Computed values

Task: estimate the DFT-PBEsol result for InGaSb₂N₄ (Pm).
Answer: density of states within about 0.2 eV of the Fermi level 0.127 states/eV per atom

Q: What does HSE06@PBE give for AlInO3 (R3c) (at 10 GPa)?
A: The theoretical band gap is 4.03 eV.

Q: What does DFT-PBEsol give for La2NiO4 (I4/mmm)?
A: The net magnetic moment is 0.12 μB/atom.

Task: estimate the DFT (LDA) result for Ge2CO2 (I-4m2) (-0.8% biaxial strain in the (001) plane).
Answer: volume 11.3 Å³/atom

Q: What does DFT-PBE give for beta-iron monoboride (uniaxial ε_[010] = +2.25%, ε⊥ = 0)?
A: The mean distance to the nearest neighbour is 1.975 Å, the shortest distance from B to its first shell of neighbours is 1.816 Å and the longest distance from B to its first shell of neighbours is 1.816 Å.

Task: estimate the SevenNet-0 (machine-learned potential) result for TiMo (Pm-3m).
Answer: longitudinal speed of sound in a polycrystal 5.631 km/s, transverse speed of sound in a polycrystal 2.156 km/s and elastic Debye temperature 290.1 K

Task: estimate the DFT-PBE result for a 2D slab of niobium disulfide.
Answer: work function 6.06 eV

Task: estimate the DFT (LDA) result for Ba₂AsTaO₆ (Fm3̄m).
Answer: shear modulus (Hill average) 82.37 GPa, Young's modulus (Hill average) 211.8 GPa, elastic constant C11 282.5 GPa, elastic constant C12 106.1 GPa and elastic constant C44 78.69 GPa